Task: estimate the r2SCAN result for orthorhombic Zr3CuC [Cmcm].
Answer: ρ_ph(300 K) along the best-conducting direction (r2SCAN, SOC-corrected where applicable) 37.45 μΩ-cm

Q: What does r2SCAN give for orthorhombic Mg2GaAsN4 [Pmn21]?
A: The a-axis lattice thermal conductivity at 300 K (r2SCAN, phonon BTE) is 66.70 W m⁻¹ K⁻¹, the b-axis κ_l at T = 300 K obtained by solving the BTE with the r²SCAN functional is 45.63 W m⁻¹ K⁻¹, the c-axis κ_lat at 300 K from first-principles Boltzmann transport (r²SCAN) is 65.03 W m⁻¹ K⁻¹, the MFP below which phonons contribute 50% of κ_lat at 300 K (r²SCAN, BTE) is 280.6 nm, the r2SCAN-BTE orientationally averaged lattice thermal conductivity at 300 K in the isotopically pure limit is 61.29 W m⁻¹ K⁻¹ and the four-phonon scattering fraction for heat-carrying modes at 300 K from the Boltzmann transport equation with r2SCAN is 2.2 %.

Task: estimate the r2SCAN result for orthorhombic Ca2Pt3Al9 [Cmcm].
Answer: electrical resistivity at 300 K 19.7 μΩ-cm

Q: What does HSE06 give for rhombohedral LaAgO2 [R-3m]?
A: The mean atomic volume is 19.4 Å³/atom.